First-principles data

B2 TiRu (space group Pm-3m) was studied in LDA, where its DOS near E_F (about ±0.4 eV) equals 0.296 states/eV per atom. trigonal Y₃Mg₂Tl (space group P3̄m1) was studied in LDA, where its DOS near E_F (about ±0.4 eV) equals 0.868 states/eV per atom, its modulus of rigidity (Hill average) equals 28.44 GPa, its aggregate Young's modulus Y (VRH) equals 72.91 GPa, its maximum zone-centre phonon frequency ω_max of the modelled cell equals 236.1 cm^-1, its energy of mixing ΔE_mix (reference states: YTl and YMg, both in space group Pm3̄m) equals -28.87 meV/atom and its Hill-averaged Poisson ratio equals 0.282. cubic ordered ScSe₀.₂₅S₀.₇₅ (space group Pm3̄m) was studied in PBEsol, where its DOS near E_F (about ±0.4 eV) equals 0.511 states/eV per atom, its maximum zone-centre phonon frequency ω_max of the modelled cell equals 309.2 cm^-1 and its energy of mixing ΔE_mix (reference states: ScS and ScSe, both in space group Fm3̄m) equals 22.53 meV/atom. Within r2SCAN, cubic Pd (space group Fm3̄m) (remark: doubtful) is found to have a DOS near E_F (about ±0.4 eV) of 1.542 states/eV per atom. Within revPBE, cubic Ti₄CN₃ (space group Pm3̄m) is found to have a DOS near E_F (about ±0.4 eV) of 0.356 states/eV per atom. Within PBE, rock-salt TaC (remark: doubtful) is found to have a DOS near E_F (about ±0.4 eV) of 0.318 states/eV per atom. tetragonal ZrNbC₂ (space group P4/mmm) (m/n superlattice, m = 1, n = 1) was studied in r2SCAN, where its DOS near E_F (about ±0.4 eV) equals 0.292 states/eV per atom, its polarization-averaged intraband plasma energy equals 6.019 eV, its ab-plane unscreened plasma frequency equals 5.802 eV, its intraband plasma frequency ω_p (E ∥ c) equals 6.431 eV, its direction-averaged ρλ equals 10.34 10⁻¹⁶ Ω m² and its basal-plane ρλ equals 10.99 10⁻¹⁶ Ω m². face-centered cubic Al was studied in rSCAN (remark: doubtful), where its DOS near E_F (about ±0.4 eV) equals 0.348 states/eV per atom. Within LDA, cubic Co₃NiAl₄ (space group Im3̄m) is found to have a DOS near E_F (about ±0.4 eV) of 0.562 states/eV per atom and a highest spin magnetic moment among all atomic sites of 0.000 μB. Bi-I was studied in rSCAN (remark: doubtful), where its DOS near E_F (about ±0.4 eV) equals 0.143 states/eV per atom. hexagonal TiAl (space group P6̄m2) (m/n superlattice, m = 3, n = 3) was studied in LDA, where its DOS near E_F (about ±0.4 eV) equals 0.908 states/eV per atom. L12 Pd₃Pt (space group Pm3̄m) was studied in PBE (remark: doubtful: the average over energy may be far from the value at the Fermi level itself, and can even change the other way), where its DOS near E_F (about ±0.4 eV) equals 1.601 states/eV per atom.